Simulation summary

crystal	space group	system	theory	result
PdHf<sub>2</sub>Si<sub>2</sub>	C2/m, #12	-	PBEsol+DMFT	largest screened d-shell local moment in the paramagnetic phase 0.000 μ_B; maximum instantaneous local moment of a d shell 0.785 μ_B; mass enhancement factor 1.003
VNi3Se4	Ima2	-	PBEsol+DMFT	largest screened d-shell local moment in the paramagnetic phase 0.768 μ_B; maximum instantaneous local moment of a d shell 2.016 μ_B; mass enhancement factor 1.691
SnCr<sub>2</sub>NiO<sub>6</sub>	R3, #146	-	PBEsol+DMFT	largest screened d-shell local moment in the paramagnetic phase 2.932 μ_B; maximum instantaneous local moment of a d shell 3.066 μ_B
Zn<sub>4</sub>FeMn	Immm, #71	-	PBEsol+DMFT	largest screened d-shell local moment in the paramagnetic phase 3.215 μ_B; maximum instantaneous local moment of a d shell 3.392 μ_B
IrMnSrAs<sub>2</sub>	F222, #22	[001] axis strained uniaxially by +1.6%	PBEsol+DMFT	largest screened d-shell local moment in the paramagnetic phase 2.512 μ_B; maximum instantaneous local moment of a d shell 2.957 μ_B
CoFe<sub>4</sub>Si<sub>2</sub>	R-3m, #166	-	PBEsol+DMFT	largest screened d-shell local moment in the paramagnetic phase 1.870 μ_B; maximum instantaneous local moment of a d shell 2.329 μ_B
Nb6ON5	I4/mmm	-	PBEsol+DMFT	largest screened d-shell local moment in the paramagnetic phase 0.107 μ_B; maximum instantaneous local moment of a d shell 1.620 μ_B; mass enhancement factor 1.103
Sn<sub>2</sub>InPd<sub>4</sub>Sb	Pmm2, #25	-	PBEsol+DMFT	largest screened d-shell local moment in the paramagnetic phase 0.017 μ_B; maximum instantaneous local moment of a d shell 0.698 μ_B; mass enhancement factor 1.006
Co<sub>2</sub>CaGe<sub>2</sub>	I4/mmm, #139	-	PBEsol+DMFT	largest screened d-shell local moment in the paramagnetic phase 0.121 μ_B; maximum instantaneous local moment of a d shell 1.392 μ_B; mass enhancement factor 1.296
Zr2Ti2CN3	R3m	-1.2% uniaxial strain along [0001]	PBEsol+DMFT	largest screened d-shell local moment in the paramagnetic phase 0.110 μ_B; maximum instantaneous local moment of a d shell 1.442 μ_B; mass enhancement factor 1.108
MnPt9Au2	P4/mmm	-	PBEsol+DMFT	largest screened d-shell local moment in the paramagnetic phase 4.015 μ_B; maximum instantaneous local moment of a d shell 4.118 μ_B
NiZr<sub>3</sub>O	Cmcm, #63	-	PBEsol+DMFT	largest screened d-shell local moment in the paramagnetic phase 0.048 μ_B; maximum instantaneous local moment of a d shell 1.059 μ_B; mass enhancement factor 1.057